Simulation summary

DFT (r2SCAN) gives the (101̄0) surface plane of Tc₃Co (space group P6₃/mmc) (treated as non-magnetic) an E_vac − EF of 4.67 eV.
r2SCAN+rVV10 gives the (211) surface of PtCuZn2 (space group Fm-3m) an E_vac − EF of 4.56 eV.
DFT (r2SCAN) gives the (010) surface of La3Cu4Sn4 (space group Immm) an E_vac − EF of 4.05 eV.
DFT (r2SCAN) gives the (011) surface plane of La₃GaN (space group Cmcm) an E_vac − EF of 2.61 eV.